DFT results

Compound; Symmetry; Case; Functional; Remark; Surface energy σ [J/m²]; measured
TiWNb2O8; Cmmm; (100) facet, d_slab = 10.2 Å; hybrid DFT (HSE06); doubtful: it includes the strain energy of another functional's geometry; 0.96; -
InIr4Sc5; P4/mmm; (101) facet, d_slab = 9.2 Å; WC; doubtful: it includes the strain energy of another functional's geometry; 2.07; -
Sn4AgSe5; I4/m; (100) facet, d_slab = 9.2 Å; DFT (r2SCAN); -; 0.24; -
Y3PdZn2; P4/mmm; (110) surface, 9.9 Å film; SG4; doubtful: it includes the strain energy of another functional's geometry; 1.23; -
Sn2Au4La3; C2/m; (010) facet, d_slab = 4.7 Å; DFT (PBEsol); -; 1.09; -
Zr; Fm-3m; (110) surface, 11.0 Å film; DFT (PBEsol); -; 1.83; Zr (α (hcp), P63/mmc): mean surface energy 1.9 J/m²
WC-type RuB; -; (11-20) facet, d_slab = 8.5 Å; r2SCAN+SOC; doubtful: it includes the strain energy of another functional's geometry; 3.13; -
ErKTe2; R-3m; (11-20) facet, d_slab = 4.4 Å; LDA+U+SOC; doubtful: it includes the strain energy of another functional's geometry; 0.45; -
RuNb3; Immm; (100) facet, d_slab = 9.6 Å; hybrid DFT (HSE06); doubtful: it includes the strain energy of another functional's geometry; 2.97; -
In5P3As2; C2; (100) facet, d_slab = 4.7 Å; optB88-vdW; doubtful: it includes the strain energy of another functional's geometry; 0.91; -
CaK2Br4; C2/m; (100) facet, d_slab = 18.3 Å; DFT (r2SCAN); -; 0.17; -
HfGeO4; P4/nbm; (100) facet, d_slab = 7.6 Å; r2SCAN+D3(BJ)-ATM; -; 1.25; -
WTa3HfC5; I4mm; (110) facet, d_slab = 4.5 Å; hybrid DFT (HSE06); doubtful: it includes the strain energy of another functional's geometry; 1.76; -
Ni2PtCo; I4/mmm; (100) facet, d_slab = 5.4 Å; PET-OMat-S (machine-learned potential); -; 2.24; -
ScBa2O4; I4/mmm; (100) facet, d_slab = 4.1 Å; HSE03; doubtful: it includes the strain energy of another functional's geometry; 0.66; -
CuRh6Mg5; Immm; (001) facet, d_slab = 19.4 Å; HSE12; doubtful: it includes the strain energy of another functional's geometry; 1.82; -
PtMn3; Pm-3m; (311) facet, d_slab = 4.3 Å; MACE-MPA-0 (machine-learned potential); -; 1.99; -
Y4AuAl3; P4/mmm; (110) surface, 7.6 Å film; PET-MAD-S 1.6 (machine-learned potential); -; 1.17; -
SnPbSSe; R3m; (11-20) facet, d_slab = 6.3 Å; r2SCAN+rVV10; doubtful: the cells may differ in a second way, such as a distortion that only some of them made, so their differences needn't come from the stated change; 0.55; -
RuSrP; P4/nmm; (100) facet, d_slab = 4.0 Å; r2SCAN+SOC; -; 1.19; -
PtSTe; P21/m; (001) facet, d_slab = 13.4 Å; HSE12+SOC; doubtful: it includes the strain energy of another functional's geometry; 0.94; -
NiThSi; I41md; (110) facet, d_slab = 10.0 Å; DFT (LDA); doubtful: it includes the strain energy of another functional's geometry; 1.74; -
Mo3Ge2Si4; I4/mmm; (101) surface, 9.6 Å film; hybrid DFT (HSE06); doubtful: it includes the strain energy of another functional's geometry; 2.63; -
monoclinic Ni3Se4; -; (001) facet, d_slab = 15.8 Å; PET-OMAD-S (machine-learned potential); -; 1.05; -
CdNaAs; Pnma; (001) facet, d_slab = 4.0 Å; SG4; doubtful: it includes the strain energy of another functional's geometry; 0.45; -
V2Ti2ZrN5; I4/mmm; (110) facet, d_slab = 8.5 Å; hybrid DFT (HSE06); doubtful: it includes the strain energy of another functional's geometry; 1.10; -
InYSe3; P21/m; (010) facet, d_slab = 4.1 Å; SevenNet-0 (machine-learned potential); -; 0.28; -
MgCd2Zn2Se5; R3m; (11-20) surface, 4.1 Å film; BLYP; doubtful: it includes the strain energy of another functional's geometry; 0.20; -
ZnAgAu2; R-3m; (11-20) facet, d_slab = 13.1 Å; SG4; doubtful: it includes the strain energy of another functional's geometry; 1.19; -
La2I5; P21/m; (110) facet, d_slab = 7.7 Å; DFT (PBEsol); -; 0.19; -
Ca2Cu2Ga; Immm; (100) surface, 4.2 Å film; hybrid DFT (HSE06); doubtful: it includes the strain energy of another functional's geometry; 0.84; -
CdAg2SiSSe3; Cm; (010) facet, d_slab = 4.1 Å; DFT (r2SCAN); -; 0.37; -